Calculated properties

a-HfO2/a-InGaZnO4 stack, Hf atom (bonded to 5 O at 1.98 to 2.17 Å and 1 F at 2.72 Å; bonded to the added F; 0.9 Å into the amorphous HfO2 from the interface) at an O vacancy with added F (charge +1; 0.9 Å into the amorphous InGaZnO4 from the interface) in a stack by HSE06 (remark: one small model of the interface; includes a wider rearrangement of the stack) => IAO partial charge on Hf in the ground state 1.58 e
rutile-structured TiO2 with 1 strontium substituted for titanium and 1 missing oxygen atom per 12 formula units, lowest in energy of the arrangements tried, relaxed to σ_ij = 0, P1 space group, indexed on the ideal rutile cell with a ≤ b by PBEsol (remark: not checked against measurements; the rutile cell is probably only metastable; the rutile cell is partly reconstructed; the rutile cell can't hold a distortion that may lower it; undoped rutile TiO2 comes out much too soft; includes local shifts around the defects) => average Ti polar off-centering along a 0.224 angstrom, average polar displacement of Ti along b 0.051 angstrom, average Ti polar off-centering along c 0.074 angstrom
zinc-blende GaAs (space group F-43m, #216), Au substitutional on Ga, charge 0, spin 1, about C3v symmetry, nucleus: As with 3 Ga at 2.43 to 2.46 Å and 1 Au at 2.53 Å, 2.53 Å from the atom with the most spin, mean of 3 alike by PBEsol on HSE06 geometries (remark: the ground state is unsure; sensitive to the k-mesh; rough, as it's sensitive to the k-mesh) => eQV_zz/h at the ⁷⁵As nucleus 22.4 MHz
zincblende Al0.75Sc0.25N with 4.17% of the cations replaced by Ca and 4.17% of the anions by O, fully relaxed Al34Sc12Ca2N46O2 supercell, one special quasi-random structure by r²SCAN+rVV10 => average AIM (Bader) charge of Al 2.48 e, average AIM (Bader) charge of Sc 1.86 e, average AIM (Bader) charge of Ca 1.43 e, average AIM (Bader) charge of N -2.31 e, average AIM (Bader) charge of O -1.70 e
tantalum segregated at the Cu(001)∥TiN(001) coincidence interface, one solute per 0.83 nm² of interface, lattice-matched at 13:9 surface cells with a 33.7° twist, mismatch strain of 1.5% and 1.5% taken up by TiN by r2SCAN (remark: this method missed its lab check; an idealized interface, with no sites tried inside the TiN) => change in ideal work of separation per segregant atom, Rice-Wang thermodynamic model, segregant on the TiN fracture surface (negative if embrittling) 4.36 eV, change in interfacial work of separation ΔW_sep per area, solute on the TiN side after fracture 0.84 J/m²
MFM capacitor at V = 0 (film: Pca21 Hf0.5Zr0.5O2 (001), both electrodes: W (110)), 8 cation planes thick, ordered alloy, bcc W strained to fit the film, abrupt single-domain model, polarization counted from cubic fluorite, with V in place of all the outermost cations and 1/2 O added for each outermost cation at its top interface, polarized toward the top interface by LDA on r²SCAN+rVV10 geometries (remark: not checked against measurements; sensitive to spin) => Δ(E_CBM − E_F) at the top interface relative to the stoichiometric termination 0.48 eV
β-Si3N4, Al-Hf pair (Al_Si–Hf_Si), charge 0, spin 1/2, about Cs symmetry, nucleus: N with 1 Si at 1.72 Å, 1 Al at 1.86 Å and 1 Hf at 2.02 Å, with the most spin by r²SCAN on HSE06 geometries (remark: in a test radical the isotropic part was over 25% off the all-electron value) => isotropic part of the nitrogen-14 hyperfine tensor 36.8 MHz, axial part b of the ¹⁴N hyperfine interaction (A∥ = a_iso + 2b) 30.8 MHz
amorphous InZnO_x (In/Zn = 1/3), Zn atom (with a share of the trapped electrons; neighbours O at 1.98, 2.03 and 2.08 Å; nearest metal Zn at 2.49 Å; 2.49 Å from the defect) at interstitial H (charge -1; as a hydroxyl; nearest metals Zn at 2.2 Å, Zn at 2.4 Å, Zn at 2.5 Å, Zn at 2.5 Å and Zn at 2.6 Å) by r2SCAN (remark: such values missed their lab check; a learned potential made the glass; it may ionize in a larger cell; metals trap two of the electrons, and in HSE06 such forms are almost never as stable as charge +1) => QCC C_Q for Zn-67 31.4 MHz, η_Q 0.25
HfO2 (polar orthorhombic Pca2₁) doped with Nd on 6.25% of the cation sublattice and charge-balanced by vacancies on 1.56% of O sites, uniform cation-plane-crossing switching path through Pbcm (oxygen crosses), (001) film, ε_biax = 0%, one quasirandom Hf30Nd2O63 cell by r2SCAN (remark: the same calculation in r2SCAN+rVV10 missed its lab check; real films switch at far lower fields) => intrinsic E_c from the steepest slope of the path (forward) 18.8 MV/cm, ideal coercive field from the steepest point of the switching energy profile, backward 18.6 MV/cm
tin-doped HfO2, antipolar orthorhombic phase (Pbca), dopant concentration 6.25% of cation sites, Hf30Sn2O64 SQS supercell, one configuration, matched to the polar phase's (001) plane at 0% biaxial strain, own lowest-energy orientation by r²SCAN+rVV10 => effective coordination number of Sn 6.9, mean bond length of tin atoms 2.127 angstrom, effective coordination number of Hf 6.9, mean bond length of hafnium atoms 2.133 angstrom, effective coordination number of O 3.5, mean bond length of oxygen atoms 2.131 angstrom
monoclinic HfO2 (space group P21/c, #14), N-N pair (N_O–N_O), at O sites with 3 Hf neighbors (average 2.08 Å) and 3 Hf neighbors (average 2.08 Å), spin moment 1 μB in the +3 charge state and 2 μB in the +2 charge state, with the +3 charge state in a metastable structure by r²SCAN + one-dimensional multiphonon theory with HSE06 coupling (remark: it has rearranged away from the named sites; the spin is unsure; from an extrapolated curve; other routes probably dominate; such values missed their lab check badly, and real capture can be far faster) => σ_n(T = 300 K) for direct multiphonon capture of an electron at a defect of charge +3 1.4e-22 cm²
amorphous InZnO_x (In/Zn = 5/1), O atom (neighbours Zn at 2.01 Å (which has 3 O), In at 2.05 Å (6 O), Zn at 2.09 Å (4 O), In at 2.18 Å (6 O); 2.76 Å from the defect) at an O vacancy (charge 0; the missing O was bonded to 1 In and 2 Zn; nearest metals Zn at 1.6 Å, Zn at 1.6 Å, In at 1.8 Å, In at 3.1 Å and In at 3.6 Å) by LAK on r²SCAN geometries (remark: such values missed their lab check; a learned potential made the glass) => ¹⁷O quadrupole coupling constant (C_Q) 2.76 MHz, η_Q 0.84
gas-phase silylation reaction TaI5 + Si2Cl6 → Ta(SiCl3)I4 + SiCl3I by ωB97X-D3(BJ) (remark: an atom bridges the metal and another atom in the product) => ΔS_rxn at 298 K and 1 bar 5.0 J/(mol K), ΔZPVE from reactants to products 0.2 kJ/mol
amorphous InGaZnO4, reaction In-O + HCl → In-Cl + H-O of one molecule with one In-O bond, mean over 3 typical bonds by PBE0-D3(BJ) on r²SCAN+rVV10 geometries (remark: the same calculation in r2SCAN+rVV10 missed its lab check on reaction energies; a learned potential made the glass; the search is unsure in glasses with a metal; at some sites the attacked bond doesn't fully break) => reaction energy ΔE referenced to the isolated molecule and the bare glass, negative if favorable 0.88 eV
[VO(C3H2O4)(H2O)3] dissolved in water, distorted octahedral, doublet, ligand bound by 2 carboxyl O; ligand, in any protonation state: malonate by ωB97M-V/SMD//B3LYP-D4 with no outer waters => partial charge on V from IAO population analysis 1.42 e, IAO partial charge summed over the malonate ligand -1.34 e, mean q_IAO per H₂O ligand 0.15 e, IAO partial charge on the oxo oxygen -0.53 e, partial charge on the most positive H atom from intrinsic atomic orbital analysis 0.444 e, spin population ρ_s(V) 1.12
Ru (space group P63/mmc), solute Mn on the (0001) surface, unreconstructed, with the B step (close-packed, with a triangular microfacet), on the vicinal (01-19) surface with terraces 10.5 Å wide on average, between A and B steps in turn, one Mn per 8.1 Å of step, relative to Mn in place of a top-layer Ru atom in the terrace's middle by RPBE on rescaled PBEsol geometries (remark: not checked against measurements; a single point with large forces left, so relaxing it would change the energy) => site energy for substitution of a step-edge Ru atom -0.12 eV, relative energy of the solute on a first-layer Ru lattice site at the base of the step 0.25 eV, site energy as a step-attached adatom (extra Ru atom referenced to the bulk) 0.14 eV, energy of the terrace adatom site, with the extra Ru atom at its bulk chemical potential 0.68 eV
outward diffusion of N at the Al/Ru-terminated RuAl(110) surface, the most weakly bound atom of an adsorbed layer of 5.3 N atoms/nm² (4 per cell), with the others left on the surface, from its most stable site up to 2.15 Å deep to that on the surface by rev-vdW-DF2 (remark: not checked against measurements) => overall energy barrier without zero-point correction 0.50 eV, zero-point energy (ZPE) contribution to the activation barrier -0.02 eV, frequency factor at 300 °C 7.3e+12 s⁻¹
(Ca, W) co-doped monoclinic ZrO2 (P21/c) with 3.12% Ca and 3.12% W on the cation sites, fully relaxed Zr30CaWO64 supercell, one special quasi-random structure by LDA (remark: not checked against measurements) => average high-frequency dielectric constant ε_∞ 5.35
bare Co(0001), surface Co atom (bonded to 9 Co, and to O and C of the adsorbate; level with the adsorbate-free surface's top heavy atom; one of 2 alike) beside the adsorbed product of the step Mo(CO)6 → Mo(CO)5* + CO*, coverage 1.19 per nm² by PBEsol ΔSCF on r²SCAN+rVV10 geometries (remark: its lab check passed, but had no case like this; the product may have lower forms; about the mean of a spin-split line) => Co 2p3/2 chemical shift referenced to the substrate's own Co 2p3/2 line -0.09 eV
dissociation of adsorbed AlH(CH3)2 into adsorbed Al(CH3)2 and H on CH2CHCH2-precovered Al/Rh-terminated RhAl(110) (3.0 CH2CHCH2/nm²), simulation cell of 1.01 nm² in the surface plane by r²SCAN+rVV10//rev-vdW-DF2 (remark: the same calculation in rev-vdW-DF2 missed its lab check on clean surfaces' barriers; the clean surface's value is doubtful) => difference in gas-referenced transition-state energy between the covered and clean surfaces (covered − clean) 0.07 eV
amorphous In-Ga-Zn oxide (In:Ga:Zn = 1:4:1), O atom (bonded to 3 Ga and 2 Zn at 1.90 to 2.48 Å), defect-free, quenched sample 4 by r2SCAN (remark: such values missed their lab check; a learned potential made the glass) => ¹⁷O quadrupole coupling constant (C_Q) 3.06 MHz, η_Q 0.60
MgZnO2 (Pmc21) with Ta on 6.25% of the Zn sites (1.3×10²¹ cm⁻³), ordered alloy, periodic array of neutral dopants, at the undoped r2SCAN lattice, site symmetry m, no spin-orbit coupling by TASK on r²SCAN geometries (remark: not checked against measurements; another form is close in energy, and other methods may prefer it; one dopant per cell can't show mixed charge states; dopant states pin the Fermi level, so the carrier count is an estimate) => free-electron count per dopant 0.40
SiC (polytype 3C, space group F-43m, dopant O, C-site dopant occupancy 3.12%, concentration 1.5×10²¹ cm⁻³), neutral dopants in a periodic supercell, lattice constants fixed at the undoped r2SCAN values, 3m site symmetry, without SOC by HSE06 on r²SCAN geometries (remark: not checked against measurements; another form is close in energy, and other methods may prefer it) => ε_F − ε_c for rigid undoped-host bands at matched electron concentration 0.983 eV, density of states at the Fermi energy for a rigid-band model of the pristine host with equal electron density 5.4e+21 per eV per cm³
clean NiO(100), etch step CH2F2(g) → CH2F (on 1 Ni and 1 O) + F (on 1 Ni) (CH2F2 breaking its C-F bond), lateral cell area of 1.38 nm² by transition-state theory on HSE06-D3(BJ)//r²SCAN+rVV10 (remark: not checked against measurements; a lower path may exist; no Hubbard U) => log10 of the gas-surface reaction rate per open site in s⁻¹ at 1 Torr and 25 °C, gas phase as the initial state -37.2, log10 of the gas-surface reaction rate per open site in s⁻¹ at 1 Torr and 250 °C, gas phase as the initial state -20.4, log10 of the gas-surface reaction rate per open site in s⁻¹ at 1 Torr and 600 °C, gas phase as the initial state -11.2, log10 of the surface reaction rate constant in s⁻¹ at 25 °C, from the adsorbed state -30.4, log10 of the surface reaction rate constant in s⁻¹ at 250 °C, from the adsorbed state -11.9, log10 of the surface reaction rate constant in s⁻¹ at 600 °C, from the adsorbed state -1.9
the reaction Ni(dmap)2(g) + 3 SiH2Cl2(g) → NiSi(s) + Hdmap(g) + CH3N(CH3)CH2C(CH3)O(g) + 2 SiHCl3(g) + 2 H2(g), Hdmap: 1-dimethylamino-2-propanol, dmap: 1-dimethylamino-2-propoxide by rev-vdW-DF2 (remark: this method missed its lab check, putting depositions too far uphill) => electronic energy of reaction -1.16 eV, free energy change of the reaction at 200 °C, 1 bar of each gas -2.83 eV, free energy change of the reaction at 300 °C, 1 bar of each gas -3.15 eV, free energy change of the reaction at 400 °C, 1 bar of each gas -3.46 eV
amorphous GaZnO_x (Ga/Zn = 1/2), O atom (neighbours Ga at 1.82 Å (which has 4 O), Zn at 1.92 Å (4 O), Zn at 1.93 Å (4 O); 2.99 Å from the defect) at an O vacancy (charge 0; the missing O was bonded to 4 Zn; nearest metals Zn at 1.5 Å, Zn at 1.5 Å, Zn at 1.8 Å, Ga at 2.9 Å and Zn at 3.0 Å) by LAK with a full core hole on r²SCAN geometries (remark: such values missed their lab check; a learned potential made the glass) => O K-edge XAS onset shift vs. the same atom in the defect-free structure -0.45 eV, O K-edge XANES centroid shift (same atom, with defect minus without) 0.08 eV
clean AlN(10-10) surface, ordered monolayer of the phosphonic acid C11H23O3P (R-PO(OH)2 → RPO3H* + H*, R = undec-10-enyl, H* on a surface anion), 3.24 molecules/nm², 1 per cell by optB88-vdW on rev-vdW-DF2 geometries (remark: this kind of calculation missed its lab check; such changes were mostly too negative; protons moved, so the layer isn't quite the equation's product) => surface-dipole contribution to the work function change on coating (vacuum-level step, no band bending) 0.94 eV
In-Ga-Zn oxide (amorphous, 1:3:6 metal atomic ratio), Ga atom (bonded to 4 O; 3.81 Å from the defect) at an O vacancy (charge +2; the missing O was bonded to 1 Ga and 3 Zn; nearest metals Zn at 2.0 Å, Zn at 2.0 Å, Ga at 2.2 Å, Zn at 2.8 Å and Ga at 3.0 Å) by r2SCAN (remark: such values missed their lab check; a learned potential made the glass; includes a lasting rearrangement of the glass) => gallium-71 quadrupolar coupling C_Q 19.3 MHz, η_Q 0.55
dimerized Ge(100) (2×1) fully covered by OH/H pairs, one per dimer, with the OH groups in line along one side of the row, Xe atom (no bond to the surface) of reacted XeF2 (split into Xe (with no bond to the surface) and 2 × F (on Ge)), coverage 0.78 × 10¹⁴ cm⁻² by HSE06 ΔSCF on r²SCAN+rVV10 geometries (remark: not checked against measurements; other products may be lower) => ΔE_B(Xe 3d5/2) relative to Xe bound to 2 F in XeF2(g) -4.74 eV
the transition state of the gas-phase protolysis SiF(OH)3 + H2O → Si(OH)4 + HF, singlet path by ωB97X-D3(BJ) => breaking Si–F bond length 2.05 angstrom, breaking-bond Si-F MBO 0.49, breaking H–O bond length 1.08 angstrom, breaking-bond H-O MBO 0.67, Si···O separation in the nascent bond 1.80 angstrom, BO_Mayer(Si–O) of the forming bond 0.78
Sr/Mo co-substituted Pca2₁ HfO2 (Sr on 3.12% of cation sites, Mo on 3.12% of cation sites), fully relaxed Hf30SrMoO64 supercell, one special quasi-random structure by HSE06 => mean static dielectric constant at fixed strain 23.3, clamped static relative permittivity along a (long axis) 19.6, constant-strain static dielectric constant, b-axis component 25.0, ε_c at fixed strain (static, polar axis) 25.3
an O vacancy with added S near the interface of amorphous SiO2 on amorphous InGaZnO4, 0.7 Å into the amorphous InGaZnO4 from interface 2 by r2SCAN (remark: one site in one model; shallow levels aren't counted) => q(E_F = E_VBM), a-InGaZnO4 2 e, stable charge q with the Fermi energy at the amorphous InGaZnO4 conduction-band edge 0.00 e